{"formula": "Co2P2O7", "sg": "C2/m", "case": "spins up-up-down", "xc": "HSE06", "highest spin moment of any atom [μB]": 2.755}
{"formula": "ReTe2Cl12", "sg": "P-1", "case": "+1.2% axial strain in the [001] direction", "xc": "r2SCAN-L", "highest spin moment of any atom [μB]": 2.217}